1. Tl3SmAc2Se6 [C2/m]: r2SCAN+rVV10 hole mass (normal to the ab plane) 0.23 m_e, hole mass (along a) 0.43 m_e, hole mass (along b) 0.43 m_e
2. C1 Eu1 F1 O3 [C2, no. 5]: r2SCAN shifted to the HSE06 gap refractive index at 589 nm (at 26° from a) 2.05, refractive index at 589 nm (along b) 2.15, refractive index at 589 nm (at 13° from c) 3.05
3. Au1 Ir1 La1 Sn2 [P4/nmm, no. 129]: r²SCAN states at the Fermi level 0.49 per eV per atom
4. Ga1 Sn2 Zn1 [P4/mmm, no. 123]: r²SCAN nearest neighbours (Ga–Sn) 3.09 Å, nearest neighbours (Zn–Sn) 3.09 Å
5. B4 Rh4 Th1 [P4<sub>2</sub>/nmc, no. 137]: r²SCAN volume 12.1 Å³ per atom
6. Mg3 Sr2 Zn1 [R-3m, no. 166]: r²SCAN colour CIELAB (L*) 89, colour CIELAB (a*) -3, colour CIELAB (b*) 16, colour CIELAB (C*) 16
7. In1 Ru2 Sc8 [Imm2, no. 44]: r²SCAN volume 21.4 Å³ per atom
8. F4 Np1 O1 [I4/m, no. 87]: r2SCAN+rVV10 shifted to the HSE06 gap onset of direct absorption at 1 per μm 4.91 eV, computed onset above band gap 1.00 eV, onset of direct absorption at 10 per μm 4.97 eV, direct absorption at 589 nm 0.00 per μm, efficiency of an ideal solar cell 0.5 μm thick by direct absorption 0.0 %
9. Ba2 Mg1 Pt3 Sn4 [P-4m2, no. 115]: r²SCAN reflectance (450 nm) 35 %, reflectance (550 nm) 50 %, reflectance (633 nm) 56 %, reflectance (650 nm) 57 %
10. SrRh6SiP3 [P-6m2]: r²SCAN formation energy -0.91 eV per atom
11. Fe3 Sc1 [R-3m, no. 166]: r²SCAN magnetisation 1.28 T, spin polarisation at Fermi level -34 %
12. SrAgCoF6 [P42nm]: HSE06 computed least direct gap 2.42 eV
13. Ag2 La1 Si1 Sn1 [I4mm, no. 107]: r²SCAN colour CIELAB (L*) 76, colour CIELAB (a*) -1, colour CIELAB (b*) -1, colour CIELAB (C*) 1
14. Cd1 Cl8 In2 U1 [P2/m, no. 10]: r2SCAN+U net magnetic moment 0.17 μB per atom
15. Ba1 Bi1 Rh2 Sb1 [P2<sub>1</sub>/m, no. 11]: r²SCAN resistivity times mean free path along worst axis 55.5 ×10⁻¹⁶ Ω m²
16. Fr2LiCeI6 [Fm-3m]: r2SCAN+U electrons per atom (filled shells, Ce 5d) 1.8, electrons per atom (filled shells, Ce 4f) 1.2, band centre from the valence band top (filled shells, Ce 4f) -0.10 eV, electrons per atom (filled shells, I 5p) 5.5, band centre from the valence band top (filled shells, I 5p) -1.55 eV
17. Cu3 P1 Te4 [Pmn2<sub>1</sub>, no. 31]: r2SCAN+rVV10 states at the Fermi level per eV per atom of its element (Cu 3d) 0.059, states at the Fermi level per eV per atom of its element (P 3p) 0.021, states at the Fermi level per eV per atom of its element (Te 5s) 0.005, states at the Fermi level per eV per atom of its element (Te 5p) 0.15
18. Ag1 C1 Ti2 [P6<sub>3</sub>/mmc, no. 194]: r²SCAN bulk modulus 132 GPa
19. Ba3 Mg1 O9 Ru2 [P-3m1, no. 164]: r²SCAN shear modulus 87.1 GPa, Young's modulus 218 GPa, Poisson ratio 0.25, density 6.63 g/cm³, hydrostatic bulk modulus 144 GPa, universal anisotropy index 0.11
20. Eu1 In1 Ni5 [R-3m, no. 166]: r²SCAN electrons per atom (filled shells, Eu 5d) 2.3, band centre from the Fermi level (filled shells, Eu 5d) -3.07 eV, electrons per atom (filled shells, Eu 4f) 6.7, band centre from the Fermi level (filled shells, Eu 4f) -0.39 eV, electrons per atom (filled shells, Ni 3d) 8.8, band centre from the Fermi level (filled shells, Ni 3d) -1.87 eV
21. Br2 P1 Pa2 [C2/m, no. 12]: r2SCAN+rVV10 net magnetic moment 0.00 μB per atom
22. Ca2 Ge3 Ir4 Mg1 [P-4m2, no. 115]: r²SCAN plasma frequency 3.65 eV, rms Fermi velocity 5.26 ×10⁵ m/s, resistivity times mean free path 19.8 ×10⁻¹⁶ Ω m², lowest plasma frequency 3.47 eV, highest plasma frequency 3.73 eV, resistivity times mean free path along best axis 18.6 ×10⁻¹⁶ Ω m²
23. Ca2NiSi2 [C2/m]: r²SCAN volume 20.1 Å³ per atom
24. Ca2CoIrO6 [P-1]: r2SCAN+U formation energy -2.02 eV per atom